{"formula": "Al7BN8", "sg": "Cm, #8", "case": "Si-on-N substitution, ordered alloy, Wyckoff position 2a, neighbors: 1 B + 3 Al, mean distance 1.83 Å", "xc": "hybrid DFT (HSE06)", "dNN(Si–N) at q = +5 [angstrom]": 1.78, "Si off-site displacement, q = +5 [angstrom]": 1.57, "dNN(Si–N) at q = +4 [angstrom]": 1.80, "Si off-site displacement, q = +4 [angstrom]": 1.40, "dNN(Si–N) at q = +3 [angstrom]": 1.85, "Si off-site displacement, q = +3 [angstrom]": 1.30}